LDA gives a bilayer of BiTeBr (Te-Bi-Br from the bottom) in AbC AbC stacking (sites lettered from the bottom, anions in capitals) (remark: not checked against measurements) a van der Waals gap (distance between facing atomic planes) of 2.851 Å, an electrostatic potential offset between vacuum plateaus (top minus bottom) of -1374.0 mV, an interlayer shear mode frequency in the rigid-layer approximation of 15.1 1/cm and an interlayer breathing mode frequency in the rigid-layer approximation of 24.5 1/cm.
optB86b-vdW predicts that AbBcA BaCcB-stacked bilayer In<sub>2</sub>Te<sub>3</sub> (α-In<sub>2</sub>Se<sub>3</sub> structure) with the tetrahedral sides facing outward (sites lettered from the bottom, anions in capitals) (remark: not checked against measurements; a layer's own planes slip at some shifts, so it may keep its form only by symmetry; sensitive to the choice of valence shells) has a van der Waals gap (distance between facing atomic planes) of 2.990 Å.
LDA predicts that a bilayer of SnSSe (Se-Sn-S from the bottom) on SnSSe (S-Sn-Se from the bottom) in AbC AcB stacking (sites lettered from the bottom, anions in capitals) (remark: not checked against measurements) has a van der Waals gap (distance between facing atomic planes) of 2.822 Å, an electrostatic potential offset between vacuum plateaus (top minus bottom) of 17.1 mV, an interlayer shear mode frequency in the rigid-layer approximation of 21.5 1/cm, an interlayer breathing mode frequency in the rigid-layer approximation of 32.1 1/cm and a site-averaged interlayer electrostatic potential difference φ<sub>upper</sub> − φ<sub>lower</sub> of 18.4 mV.
LDA predicts that a boron phosphide layer on WSSe (Se bottom, W middle, S top) in AbA Ba stacking (sites lettered from the bottom, anions in capitals, strained to a common lattice) (remark: not checked against measurements) has a van der Waals gap (distance between facing atomic planes) of 3.377 Å, an electrostatic potential offset between vacuum plateaus (top minus bottom) of -619.2 mV, an interlayer shear mode frequency in the rigid-layer approximation of 12.9 1/cm and an interlayer breathing mode frequency in the rigid-layer approximation of 49.8 1/cm.
rev-vdW-DF2 predicts that antiparallel bilayer ZnCl<sub>2</sub> (CdI<sub>2</sub> structure) in AbC AcB stacking (sites lettered from the bottom, anions in capitals) (remark: not checked against measurements) has a van der Waals gap (distance between facing atomic planes) of 3.090 Å, an electrostatic potential offset between vacuum plateaus (top minus bottom) of 1.9 mV, an interlayer shear mode frequency in the rigid-layer approximation of 16.6 1/cm, an interlayer breathing mode frequency in the rigid-layer approximation of 35.6 1/cm and a site-averaged interlayer electrostatic potential difference φ<sub>upper</sub> − φ<sub>lower</sub> of 1.9 mV.